[r2SCAN] orthorhombic Nb5B6 (space group Cmmm), face: (0 1 0), rich: B: minimum surface energy among (010) terminations at the B-rich end of the chemical potential range = 2.90 J/m², Φ of the (010) surface (lowest-energy termination, B-rich limit) = 5.37 eV
[r2SCAN] Ni4Cu3 (space group I4/mmm): bulk modulus B = 192 GPa
[r2SCAN+rVV10] orthorhombic SrPdGa3 (space group Cmcm): magnetic moment per atom = 0.00 μ_B/atom
[HSE06] ZrGeO4 (space group F-43m): calculated bandgap = 6.32 eV